Formula & Space group & Case & Method & Remark & Result \\
\hline
gas-phase conversion of SiH₂I₂ to SiH₂ISiCl₃ via silylation by SiHCl₃ with release of HI & - & - & transition-state theory with Eckart tunneling on PBE0-D3(BJ)//ωB97X-D3(BJ) & not checked against measurements & log10 of the rate constant in cm³ molecule⁻¹ s⁻¹ (100 °C, high-pressure limit) -43.4; log10 of the rate constant in cm³ molecule⁻¹ s⁻¹ (200 °C, high-pressure limit) -37.4; log10 of the rate constant in cm³ molecule⁻¹ s⁻¹ (300 °C, high-pressure limit) -33.5; log10 of the rate constant in cm³ molecule⁻¹ s⁻¹ (400 °C, high-pressure limit) -30.7 \\
the transition state in the aqueous cleavage of the Ge-Ge bond of Ge(GeH3)2(OH)-GeH3 (a cluster model of germanium) by acid hydrolysis with H3O⁺ & - & 3 further explicit waters, etchant at 1 mol/L, direct path with no adduct; at this point: Ge-O forms, Ge-Ge breaks and H transfer & B3LYP-D4/C-PCM & - & Ge-Ge distance (bond to the leaving group) 3.622 Å; magnitude of the imaginary frequency 45 cm-1; Ge-O distance (forming bond) 1.900 Å; angle between the forming bond and the bond to the leaving group 156 degrees \\
amorphous In-Ga-Zn oxide (In:Ga:Zn = 2:3:1) & - & 12 Zn atoms, defect-free, quenched sample 4 & HSE06 on r2SCAN geometries & such values missed their lab check; a learned potential made the glass & mean size of the quadrupole coupling C_Q of ⁶⁷Zn (over all) 21.6 MHz; mean size of the quadrupole coupling C_Q of ⁶⁷Zn (over the 9 bonded to 4 O) 22.1 MHz; mean size of the quadrupole coupling C_Q of ⁶⁷Zn (over the 3 bonded to 5 O) 20.2 MHz \\
amorphous indium zinc oxide with an atomic In:Zn ratio of 1:5 & - & O atom (bonded to 1 In and 3 Zn; 3.49 Å from the defect) at interstitial H (charge -1; as H on metal; nearest metals Zn at 1.7 Å, Zn at 1.7 Å, Zn at 2.9 Å, Zn at 3.1 Å and Zn at 3.2 Å) & LAK on r2SCAN geometries & such values missed their lab check; a learned potential made the glass; usually not the lowest form at this charge & quadrupole coupling C_Q of ¹⁷O -2.23 MHz \\
NbI₅ + SiH(CH₃)₃ → NbHI₄ + SiI(CH₃)₃ (gas-phase ligand exchange) & - & - & transition-state theory with Eckart tunneling on ωB97M-V//ωB97X-D3(BJ) & not checked against measurements & log10 of the rate constant in cm³ molecule⁻¹ s⁻¹ (100 °C, high-pressure limit) -19.9; log10 of the rate constant in cm³ molecule⁻¹ s⁻¹ (200 °C, high-pressure limit) -19.1; log10 of the rate constant in cm³ molecule⁻¹ s⁻¹ (300 °C, high-pressure limit) -18.5; log10 of the rate constant in cm³ molecule⁻¹ s⁻¹ (400 °C, high-pressure limit) -18.0 \\
F on O's site in amorphous InGaZnO4 (cooled at 3 K/ps) & - & at an O site originally bonded to Zn at 2.02 Å, In at 2.07 Å, Zn at 2.10 Å, In at 2.12 Å, Fermi level at the conduction band minimum, against ½F2 and ½O2 & HISS & a learned potential made the glass; not checked against measurements; one site in one model; includes a lasting rearrangement of the glass & formation energy (charge +1) -0.77 eV \\
aqueous-phase splitting of the Ga(OH)₂(H₂O)-OZn(OH)(H₂O)₂ cluster at its Ga-O linkage by H₃PO₄ (model for IGZO, ITO and other In, Ga, Zn or Sn oxides) & - & 3 additional explicit water molecules, 1 M etchant, direct pathway without adduct formation & PBE0-D3(BJ)/SMD//B3LYP-D4 & this method missed its lab check; another path, with a much lower barrier, may be taken instead; the metal has fewer neighbors than in many solids, so may react far more easily than its film; the metal may hold too few waters; ωB97M-V's barriers on metals are below measured ones; forms with a further bridge, which can be much lower, were left out & Gibbs energy barrier at 25 °C (largest rise from the reactants or any minimum reached first) 44.3 kJ/mol; log10 of the Eyring rate per bond in s⁻¹ (25 °C, 1 mol/L of etchant) 5.0 \\
HfZrO4 & Pc & Rh on Hf's site, polar orthorhombic phase, Hf and Zr in alternate (001) planes, charge +1, spin 1, about C1 symmetry, nucleus: O with 1 Rh at 1.80 Å, 1 Hf at 2.48 Å and 1 Zr at 2.51 Å, 1.8 Å from the atom with the most spin & HSE & - & net p spin on the atom (in its PAW sphere) 0.511 electrons \\